hydrogenated amorphous silicon nitride (SiN:H) with 20% H (modelled as Si44N62H26), reaction Si-H + H2 → Si-H + H2 of one molecule with one Si-H bond, at one 1.45 Å bond picked as typical, with the attacked Si bonded to 1 H and 3 N, and the leaving H to 1 Si, in the product by r2SCAN+rVV10 (remark: the glass is a bond-switching model) -> interatomic distance from the attacked Si center to the attacking H of the reacting molecule 1.45 angstrom
SiO2 (amorphous, Si:OH = 6:1, model formula Si36O75H6), reaction Si-OH + H2 → Si-H + H2O of one molecule with one Si-OH bond, at one 1.62 Å bond picked as typical, with the attacked Si bonded to 4 O, and the leaving O to 1 H and 1 Si at an angle of 124° to the bond, in the product by r2SCAN+rVV10 (remark: the glass is a bond-switching model) -> interatomic distance from the attacked Si center to the attacking H of the reacting molecule 1.47 angstrom
Si27C18O45H54 supercell representing low-k OSG (SiCOH) with 2 terminal methyls per 3 Si, reaction Si-CH3 + H2 → Si-H + CH4 of one molecule with one Si-CH3 bond, post-reaction structure, single representative site, starting from Si-C length 1.83 Å, attacked Si coordination 3 O + 1 C, leaving C coordination 3 H + 1 Si, angles at C of 109, 110 and 113 deg to the bond by r2SCAN+rVV10 (remark: the glass is a bond-switching model) -> interatomic distance from the attacked Si center to the attacking H of the reacting molecule 1.46 angstrom
Si22C22O33H66 model of organosilicate glass (SiCOH) with a methyl-to-silicon ratio of 1, reaction Si-CH3 + H2 → Si-H + CH4 of one molecule with one Si-CH3 bond, post-reaction structure, single representative site, starting from Si-C length 1.84 Å, attacked Si coordination 3 O + 1 C, leaving C coordination 3 H + 1 Si, angles at C of 111, 111 and 111 deg to the bond by r2SCAN+rVV10 (remark: the glass is a bond-switching model) -> interatomic distance from the attacked Si center to the attacking H of the reacting molecule 1.47 angstrom
organosilicate glass (SiCOH) with one methyl group to three Si (modelled as Si30C10O55H30), reaction Si-CH3 + H2 → Si-H + CH4 of one molecule with one Si-CH3 bond, at one 1.83 Å bond picked as typical, with the attacked Si bonded to 3 O and 1 C, and the leaving C to 3 H and 1 Si at angles of 109°, 111° and 113° to the bond, in the product by r2SCAN+rVV10 (remark: the glass is a bond-switching model) -> interatomic distance from the attacked Si center to the attacking H of the reacting molecule 1.47 angstrom